Crystal & Case & Theory & Remark & Result \\
\hline
fluorinated monoclinic HfO$_{2}$($\bar{1}$11) with a surface F density of 18.3 × 10¹⁴ cm⁻² & Si atom (bonded to H and 3 C) of intact adsorbed SiHMe3, coverage 0.76 per nm² & PBEsol ΔSCF on r²SCAN+rVV10 geometries & not checked against measurements; the surface is metastable, as it has a lower form; a bond of the surface opens & core-level Si 2p3/2 binding-energy shift (relative to Si bonded to H and 3 C in gaseous SiHMe3) 0.36 eV \\
hydroxylated α-Al$_{2}$O$_{3}$(0001) termination with 15.3 μ-OH/nm² & Si atom (in a molecule with no bond to the surface; bonded to 2 N and 2 C) of intact adsorbed SiMe2(NMe2)2, coverage 0.73 per nm² & PBEsol ΔSCF on r²SCAN+rVV10 geometries & not checked against measurements & Si 2p3/2 CLS w.r.t. Si coordinated to 2 N and 2 C in the free Me2Si(NMe2)2 molecule -0.40 eV \\
silicon (100) surface in the 2×1 reconstruction with one chlorine atom bonded to each dimer atom & Si atom (in Cl2Si; bonded to 2 Cl, and to Cl and Si of the surface) of reacted SiCl2 (turned into Cl3Si (with Cl from the slab, on Si)), coverage 0.85 per nm² & HSE06 ΔSCF on r²SCAN+rVV10 geometries & not checked against measurements; other products may be lower & shift in Si 2p3/2 core ionisation energy relative to silicon attached to 2 Cl in SiCl$_{2}$ gas -1.61 eV \\
bare (010) β-Ga$_{2}$O$_{3}$ & Si atom (in C6H16NSi; bonded to 2 H and N, and to 2 O of the surface) of reacted SiH3(NiPr2) (split into C6H16NSi (on Ga and O) and H (on Ga)), coverage 0.73 per nm² & HSE06 ΔSCF on r²SCAN+rVV10 geometries & not checked against measurements; the surface is metastable, as it has a lower form; other products may be lower & Si 2p3/2 core-electron binding energy shift (ΔCEBE) relative to Si attached to 3 H and N in an isolated SiH$_{3}$(NiPr$_{2}$) molecule 1.61 eV \\
bare (111)-oriented iridium surface & Si atom (bonded to O and 3 C) of intact adsorbed SiMe3(OH), coverage 0.98 per nm² & RPBE ΔSCF on r²SCAN+rVV10 geometries & not checked against measurements & core-level Si 2p3/2 binding-energy shift (relative to Si bonded to O and 3 C in gaseous SiMe3(OH), after adding the adsorbate-free surface's work function) -0.11 eV \\
bare (100)-oriented copper surface & Si atom (in ClH2Si; bonded to 2 H and Cl, and to 2 Cu of the surface) of reacted SiH2Cl2 (split into ClH2Si (on Cu) and Cl (on Cu)), coverage 0.99 per nm² & RPBE ΔSCF on r²SCAN+rVV10 geometries & not checked against measurements; other products may be lower & vacuum-referenced Si 2p3/2 binding-energy shift (work function of the adsorbate-free surface added) vs. gas-phase SiH$_{2}$Cl$_{2}$ (Si bonded to 2 H and 2 Cl) -3.91 eV \\
bare monoclinic ZrO2(-111) & Si atom (bonded to 3 H and N, and to O of the surface) of intact adsorbed trisilylamine, coverage 0.75 per nm² & HSE06 ΔSCF on r²SCAN+rVV10 geometries & not checked against measurements; at best metastable, as a reacted form is lower & Si 2p3/2 core-electron binding energy shift (ΔCEBE) relative to Si attached to 3 H and N in an isolated SiH$_{3}$(NSi$_{2}$H$_{6}$) molecule -1.39 eV \\
bare (110)-oriented tantalum surface & Si atom (in ClSi; bonded to Cl, and to 4 Ta of the surface) of reacted SiCl4 (split into ClSi (on Ta) and 3 × Cl (on Ta)), coverage 0.81 per nm² & RPBE ΔSCF on r²SCAN+rVV10 geometries & not checked against measurements; other products may be lower & shift in Si 2p3/2 core ionisation energy (binding energy plus adsorbate-free surface work function) relative to silicon attached to 4 Cl in SiCl$_{4}$ gas -6.25 eV \\